{"compound": "scission of surface-bound RuCl2(CO)2 into surface-bound RuCl2(CO) and CO on Ru(0001) predosed with Cl to 5.9 atoms/nm²", "system": "1.02 nm² cell", "method": "harmonic transition-state theory on r2SCAN+rVV10//rev-vdW-DF2", "remark": "the same calculation in rev-vdW-DF2 missed its lab check on clean surfaces' barriers; an adsorbed state may be short-lived; the barrier may be too high, as the path starts above the reactants' lowest state; the saddle has no imaginary mode on a rigid slab; the barrier may be too low, as DFT didn't follow the whole path; an earlier saddle may be higher", "log10 of the reverse reaction rate per site in s⁻¹ at unit coverages and 300 °C": -1.8}
{"compound": "the reaction MoO(CH3)Cl2* + H* → MoOCl2* + CH4* on Mo(110)", "method": "harmonic transition-state theory on RPBE//rev-vdW-DF2", "remark": "a lower path, on which other bonds change too, may exist; the barrier may be far too high, as the path may not begin at the reactant's lowest pose; further bonds break past the saddle", "log10 of the reverse reaction rate per site in s⁻¹ at unit coverages and 300 °C": -4.4}